Computed values

| Compound | Symmetry | Method | Remark | ΔH_mix relative to Y₂C₃N₆ (C2/m) and Y₂Si₃N₆ (C2/m) [meV per atom] |
|---|---|---|---|---|
| Y2Si2CN6 | Immm | SG4 | doubtful: it includes the strain energy of another functional's geometry | 236.2 |
| C₂N₆SiY₂ | C2/m | SG4 | doubtful: it includes the strain energy of another functional's geometry | 273.5 |